Calculated properties

We ran r2SCAN+rVV10 on the (111) facet of Au$_{2}$TlBi$_{2}$ (#129) (remark: perhaps lowered by a distortion) and found that its surface energy is 0.47 J/m2.
When CeAu2Al2 (P4/nmm) is calculated with r2SCAN meta-GGA, the density is 9.57 g/cm³, the energy above competing phases is -45 meV/atom, the cohesive energy is 4.39 eV/atom and the states at Fermi level is 0.55 per eV per atom.
When a neutral Cu vacancy defect in CuGa$_{2}$AsTe$_{2}$ (#119) is calculated with r2SCAN meta-GGA, the change of the net moment by a vacancy is 0.00 μB.
We ran DFT (PBEsol) on Sc$_{4}$TlAl (#187) and found that its bulk modulus is 74 GPa.
We ran DFT (PBEsol) on Y2Cu2Zn (Immm) and found that its calculated band gap is 0.00 eV.
We ran r2SCAN meta-GGA on Ni2Zn3Ge (Fd-3m) and found that its formation energy is -0.21 eV/atom.
When Pb$_{6}$GeO$_{8}$ (#216) is calculated with r2SCAN+rVV10, the shear modulus is 20 GPa and the Young's modulus is 51 GPa.
When PtGeSe (#29) (temperature: 300, carriers: electrons, doping: 19) is calculated with strained cells' stresses (r2SCAN+rVV10), the longitudinal modulus, as AMSET was given it is 246 GPa.